Simulation summary

Q: What does ωB97M-V//r2SCAN+rVV10 give for the reaction OH* + CF3COOH → O2CCF3* + H2O (surface group's replacement) on amorphous SiO<sub>2</sub> with 4.1×10¹⁴ OH/cm² (A = 1.45 nm² per surface cell) (remark: not checked against measurements; one patch of a glass that a learned potential made)?
A: The adsorption energy before reaction (negative if bound) is -0.99 eV, the reaction energy (from the separated reactants to the separated products) is 0.04 eV, the reaction energy (from the separated reactants to the separated products, at the best site found) is -0.08 eV, the reaction energy (from the separated reactants to the adsorbed products, before desorption) is -0.45 eV and the desorption energy of the gaseous product is 0.49 eV.

Task: estimate the RPBE//r2SCAN+rVV10 result for the reaction PH3(g) → PH2* + H* (dissociative adsorption; PH2 goes to the Si atom and H to the C atom) at an atom of a step's edge and a top atom bonded to it (bare C and bare Si) on otherwise H-covered 4H-SiC(0001) with bilayer steps (2.62 nm² cell) (remark: not checked against measurements).
Answer: adsorption energy before reaction (negative if bound) -0.48 eV and reaction energy (from the separated reactants to the product) -2.49 eV

Q: What does HSE06-D3(BJ)//r2SCAN+rVV10 give for the etch step (*Si)2(*SiH)SiF + HCl(g) → (*Si)(*SiH)SiClF + *SiH (HCl breaking the Si-Si back bond) on (2×1)-reconstructed Si(100) carrying one H on every dimer atom (surface area of 1.18 nm² per cell) (remark: not checked against measurements)?
A: The adsorption energy before reaction (negative if bound) is -0.30 eV and the reaction energy (from the separated reactants to the product) is -0.38 eV.

Q: What does RPBE//r2SCAN+rVV10 give for the reaction Si3H8(g) + H* → SiH3* + Si2H6(g) (exchange with a surface group; the molecule's Si atom gives one of its own H atoms to the leaving group, and takes the surface's) at a surface Ge atom next to Si on H-covered Si(001)-2×1 (2.36 nm² cell) (remark: not checked against measurements)?
A: The adsorption energy before reaction (negative if bound) is 0.37 eV, the reaction energy (from the separated reactants to the separated products) is -0.19 eV, the reaction energy (from the separated reactants to the adsorbed products, before desorption) is 0.24 eV and the desorption energy of the gaseous product is -0.43 eV.

Task: estimate the HSE06-D3(BJ)//r2SCAN+rVV10 result for the reaction Ge-H* + Hf(NEtMe)4 → Ge-Hf(NEtMe)3* + HNEtMe (ligand exchange on a hydrogen-ended surface) on Ge(100)-(2×1)-H with singly H-terminated dimer atoms (A = 1.28 nm² per surface cell) (remark: not checked against measurements).
Answer: adsorption energy before reaction (negative if bound) -1.04 eV, reaction energy (from the separated reactants to the separated products) -0.85 eV, reaction energy (from the separated reactants to the adsorbed products, before desorption) -1.20 eV and desorption energy of the gaseous product 0.35 eV

Q: What does HSE06-D3(BJ)//r2SCAN+rVV10 give for the ligand transfer F* + SiCl2(CH3)2 → Cl* + SiFCl(CH3)2, which hands Cl to a top Al atom (originally bonded to 2 O and 2 F) on amorphous Al<sub>2</sub>O<sub>3</sub> with 7.2 F/nm² (surface area of 1.11 nm² per cell) (remark: not checked against measurements; one patch of a glass that a learned potential made; the surface is metastable, as it has a lower form)?
A: The adsorption energy before reaction (negative if bound) is -0.87 eV, the reaction energy (from the separated reactants to the separated products) is -0.25 eV, the reaction energy (from the separated reactants to the adsorbed products, before desorption) is -0.97 eV and the desorption energy of the gaseous product is 0.73 eV.